Calculations on the 193Ir Mössbauer effect in Hf3NiIr2Zn2Al (Amm2) with r2SCAN yield an iridium isomer shift referenced to metallic iridium of 1.80 mm/s.
Calculations on the 193Ir Mössbauer spectrum of Hf4Ni3Ir (Pm) with r2SCAN yield an iridium isomer shift referenced to metallic iridium of 2.62 mm/s.
Calculations on the 193Ir Mössbauer effect in MgIrSb (Pnma) with r2SCAN yield an iridium isomer shift referenced to metallic iridium of 0.08 mm/s.
With r2SCAN, we obtain for the 193Ir Mössbauer effect in SrGeIrO6 (P-31c) an iridium isomer shift referenced to metallic iridium of 0.86 mm/s.
With r2SCAN, we obtain for the 193Ir Mössbauer effect in SrIrGe (P6_3/mmc) an iridium isomer shift referenced to metallic iridium of 0.98 mm/s.
With r2SCAN, we obtain for the 193Ir Mössbauer effect in Y5IrAu4 (P4/mmm) an iridium isomer shift referenced to metallic iridium of 1.51 mm/s.
With r2SCAN, we obtain for the 193Ir Mössbauer effect in WIr2Zn (P4/mmm) an iridium isomer shift referenced to metallic iridium of 0.30 mm/s.
With r2SCAN, we obtain for the 193Ir Mössbauer effect in YIrBN (P4/nmm) an iridium isomer shift referenced to metallic iridium of 0.79 mm/s.